{"formula": "the reaction Al(C2H5)* + H* → Al* + C2H6* on Al-terminated Ni2Al3(10-11)", "xc": "optB88-vdW//rev-vdW-DF2", "remark": "the same calculation in rev-vdW-DF2 missed its lab check", "barrier height from the separately adsorbed reactants [eV]": 1.79}
{"formula": "gaseous Zn(OAc)2", "case": "name: bis(acetato)zinc", "xc": "binary-encounter-Bethe (BEB) theory on G0W0 levels//ωB97X-D3(BJ)", "remark": "this method missed its lab check", "maximum total EI cross section [Å²]": 17.6}
{"formula": "polar orthorhombic (Pca21) ZrO2 with Al on 3.12% of the cation sites and H on 1.56% of the anion sites", "case": "no applied stress, one SQS realization with cell contents Zr31AlO63H", "xc": "r2SCAN", "mean static relative permittivity at constant strain": 25.8, "static dielectric constant along the long a axis at fixed strain": 21.5, "κ along b (static, fixed strain)": 27.9, "static dielectric constant along the polar c axis at fixed strain": 28.0}
{"formula": "reaction of H3O⁺(aq) with the InP model cluster In(OH)2(H2O)-PH2 that hydrolyzes the In–P bond", "case": "1 M etchant, +2 explicit H2O, hydrolytic cleavage", "xc": "PBE0-D3(BJ)/SMD//B3LYP-D4", "remark": "this method missed its lab check; includes the metal's uptake of water; the metal may hold too few waters", "free energy of the pre-reaction complex with respect to the isolated reactants at 25 °C [kJ mol⁻¹]": -41.5, "Gibbs free energy of TS1 relative to the separated reactants (3 H transfers) at 25 °C [kJ mol⁻¹]": 30.6, "G(intermediate) − G(separated reactants) at 25 °C (bond intact, no new metal-bound group other than water) [kJ mol⁻¹]": -5.5, "Gibbs energy of the In–P cleavage transition state (TS2) at 25 °C measured from the reactants at infinite separation [kJ mol⁻¹]": 12.5, "ΔGPC relative to isolated reactants (T = 25 °C) [kJ mol⁻¹]": -2.0}
{"formula": "the reaction CH3CH2I* → C2H5* + I* on Mo(110) precovered with 2.3 (EtCp) per nm²", "case": "1.75 nm² cell", "xc": "RPBE//rev-vdW-DF2", "remark": "not checked against measurements", "energy of reaction with all species adsorbed separately [eV]": -1.06}
{"formula": "elementary step SiH2Cl2* → SiHCl2* + H* on NbSi2(10-12) (Si termination) with CH3 pre-adsorbed at 7.8 per nm²", "case": "cell cross-section 1.53 nm^2", "xc": "harmonic transition-state theory on rev-vdW-DF2", "remark": "this method missed its lab check on clean surfaces' barriers; the surface itself rearranges; the layer rearranges into a higher form than its reference, and a lower one may exist; may include a further rebuilding of the surface; the barrier may be far too high, as the top wasn't joined to the reactant; any barrier to entering the layer is left out; no saddle, as the path falls straight to the products", "log10(reaction probability per collision from the gas) at 300 °C, site blocking by the layer ignored": -8.5}
{"formula": "theta-Al2O3", "case": "Sn interstitial migration, path: the lowest for long-range travel along one line, charge 0", "xc": "r2SCAN", "remark": "a rival form or path lies close; not checked against measurements", "pressure derivative of the migration barrier, dE_m/dP [Å³]": 3.1, "rate of change of the diffusion barrier with equibiaxial tensile strain in the (001) plane [meV/%]": 3, "strain sensitivity of the diffusion (migration) barrier, ∂Em/∂ε, uniaxial stress along [100], tension positive [meV/%]": -29}
{"formula": "hydroxylated α-cristobalite SiO2(101) (single silanols, 4.9 OH/nm²)", "case": "band of the symmetric C-H stretch of CH3 bonded to O (3 modes per cell) at the reacting site after the step O-H* + Si(nPr)(OMe)3 → O-Si(OMe)3* + C3H8, supercell cross-section 1.6 nm²", "xc": "r²SCAN+rVV10", "remark": "not checked against measurements; the product may have lower forms", "integrated IR absorption intensity per cell, polarised along the surface normal [km/mol]": 36}
{"formula": "indium zinc oxide (amorphous, 1 In per 2 Zn)", "case": "Zn atom (bonded to 4 O; to 5 O without the defect; 2.44 Å from the defect) at an O vacancy holding two H (charge +2; as one H on metal and a hydroxyl; the missing O was bonded to 2 In and 2 Zn; nearest metals In at 2.1 Å, Zn at 2.1 Å, Zn at 2.4 Å, In at 2.8 Å and Zn at 3.0 Å)", "xc": "HSE06 on r²SCAN geometries", "remark": "such values missed their lab check; a learned potential made the glass", "⁶⁷Zn quadrupole coupling constant (C_Q) [MHz]": 32.5}
{"formula": "MgO", "sg": "Fm-3m", "case": "Na substitutional on Mg neighboring H at an interstitial site, charge -1, spin 1/2, about C3v symmetry, nucleus: H with 1 Na at 1.84 Å, 3 Mg at 1.86 Å and 4 O at 1.95 to 2.00 Å, part of the defect and with the most spin", "xc": "r²SCAN on HSE06 geometries", "remark": "this charge is never the stable one", "¹H Fermi contact coupling [MHz]": 1252, "electron–nuclear dipolar coupling A_dip of ¹H (A∥ = A_iso + 2A_dip) [MHz]": -0.15, "integrated spin magnetization in the atom's Voronoi volume [electrons]": 0.521}
{"formula": "hydroxylated bixbyite In2O3(111), with 3.4 bridging OH per nm²", "case": "F atom (in F5Mo; bonded to Mo; accepting an H bond from O; one of 4 alike) of reacted MoF6 (split into F5MoO (with O from the slab, on In) and F (on In)), coverage 0.56 per nm²", "xc": "r²SCAN ΔSCF on r²SCAN+rVV10 geometries", "remark": "not checked against measurements; other products may be lower; less sure, as electrons probably drifted into a level that the hole pulls down", "F 1s binding energy minus that of F bonded to Mo in gaseous MoF6 [eV]": -3.34, "final-state component ΔE_final of the F 1s shift from F bonded to Mo in MoF6 gas [eV]": -1.34}
{"formula": "AlInP2", "sg": "P-4m2", "case": "W substitutional on In", "xc": "DD-RSH-CAM", "closest tungsten–phosphorus distance, charge state -1 [Å]": 2.35, "W displacement from the ideal lattice site, charge state -1 [Å]": 0.02}